Simulation summary

Formula & Symmetry & System & Functional & Remark & Result \\
\hline
Ba2RuInO6 & Fm-3m & N substituting for O, 1 in 18 & PBEsol & not the ground state; doubtful: the moment doesn't fit the electron count, so bands are partly filled on this k-mesh & net spin moment of the cell 5.877 μB; largest spin moment on one atom 1.566 μB \\
K2CuBr3 & Pnma & Se substituting for Br (site 1 of 3), 1 in 24 & r2SCAN+D4 & - & net spin moment of the cell 1 μB; largest spin moment on one atom 0.257 μB \\
Mg$_{4}$AlTaO$_{8}$ & F-43m, #216 & W replacing Ta (W$_\text{Ta}$), 1 in 4 & LDA & - & net spin moment of the cell 0.999 μB; largest spin moment on one atom 0.672 μB \\
Mg$_{3}$Cd$_{4}$ZnO$_{8}$ & Pmm2, #25 & neutral vacant Mg site (Va$_\text{Mg}$) (site 2 of 2), 32-atom cell & N12 & - & net spin moment of the cell 1.964 μB; largest spin moment on one atom 0.212 μB \\
PtCs2Cl2Br2 & Pmm2 & substitutional tellurium impurity at the bromine site (Te_Br), 1-in-8 replacement & r²SCAN & - & net spin moment of the cell 1 μB; largest spin moment on one atom 0.337 μB \\
chalcopyrite magnesium silicon phosphide & - & Pd replacing Si (Pd$_\text{Si}$), 1 in 16 & PBEsol & doubtful: the moment doesn't fit the electron count, so bands are partly filled on this k-mesh & net spin moment of the cell 1.518 μB; largest spin moment on one atom 0.266 μB \\
BaCo$_{3}$NiO$_{8}$ & R-3m, #166 & Rh replacing Ni (Rh$_\text{Ni}$), 1 in 4 & r²SCAN & - & net spin moment of the cell 5 μB; largest spin moment on one atom 0.353 μB \\
PbBAsO5 & P31 & neutral B interstitial, 24-atom cell & LMBJ & - & net spin moment of the cell 1 μB; largest spin moment on one atom 0.363 μB \\
InGa2N3 & Pmn21 & Pb substituting for In, 1 in 4 & mBJ & doubtful & net spin moment of the cell 0.125 μB; largest spin moment on one atom 0.029 μB \\
Fr2Na3Br5 & C2/m & neutral H interstitial, 30-atom cell & r²SCAN & - & net spin moment of the cell 1 μB \\
ZrSiO4 & I41/amd & Be substituting for Si, 1 in 8 & PBEsol & - & net spin moment of the cell 1.928 μB; largest spin moment on one atom 0.268 μB \\
titanium orthosilicate & F-43m, #216 & Al replacing Ti (Al$_\text{Ti}$), 1 in 4 & r²SCAN & - & net spin moment of the cell 1 μB; largest spin moment on one atom 0.120 μB \\